PBEsol run on Mg and Zr co-doped wurtzite Al0.75Sc0.25N (4.17% and 4.17% of cation sites, respectively), zero external stress, random alloy modelled by one Al32Sc12Zr2Mg2N48 SQS (remark: the same calculation in r2SCAN+rVV10 missed its lab check) finished: thickness coupling coefficient kt² = 21.4 %